We ran hybrid DFT (HSE06) on B3Ga2N5 [Cm] and found that its formation enthalpy is -0.7 eV per atom.
We ran SevenNet-0 (machine-learned potential) on BC2Sc2Ta2 [P1] and found that its formation enthalpy is -0.5 eV per atom.
When As3Sc2Ti [P-3m1] is calculated with rSCAN (remark: doubtful: it includes the strain energy of another functional's geometry), the formation enthalpy is -1.4 eV per atom.
We ran PET-OMat-S (machine-learned potential) on Al4CuMn3 [Pmmm] and found that its formation enthalpy is -0.3 eV per atom.
When InS2Sb [C2/m] is calculated with SOGGA, the formation enthalpy is -0.4 eV per atom.
When TiAgSi2 [P4/nmm] is calculated with OFR2, the formation enthalpy is -0.2 eV per atom.
We ran DFT (r2SCAN) on MnNi3S4 [P-43m] and found that its formation enthalpy is -0.5 eV per atom.
We ran SevenNet-l3i5 (machine-learned potential) on Cu2GeHgS2Te2 [C2] and found that its formation enthalpy is -0.2 eV per atom.